Simulation summary

| compound | symmetry | system | functional | remark | log10 of the vacancy concentration per host atom required to trap 50% of the Cl at 100 °C | log10 of the vacancy concentration per host atom required to trap 50% of the Cl at 400 °C | log10 of the vacancy concentration per host atom required to trap 50% of the Cl at 800 °C |
|---|---|---|---|---|---|---|---|
| OsAl | Pm-3m, no. 221 | V_Al–Cl complex | PBEsol on rescaled r²SCAN geometries | not checked against measurements; the lone vacancy reconstructs, with one Os atom moved from its own site to a site of Al | -61.6 | -34.4 | -21.9 |
| TaC | Fm-3m | Cl trapped at a vacancy of C | PBEsol on rescaled r²SCAN geometries | not checked against measurements; the small cell strains the interstitial, raising its energy | -73.9 | -40.6 | -25.2 |
| IrAl | Pm-3m, no. 221 | V_Al–Cl complex | r²SCAN | not checked against measurements; the real crystal is probably full of vacancies, unlike this ideal one; the small cell strains the interstitial, raising its energy | -54.6 | -30.3 | -19.1 |
| Rh | Fm-3m, no. 225 | Cl bound to a monovacancy | PBEsol on rescaled r²SCAN geometries | not checked against measurements; the small cell strains the interstitial, raising its energy | -64.6 | -36.8 | -23.9 |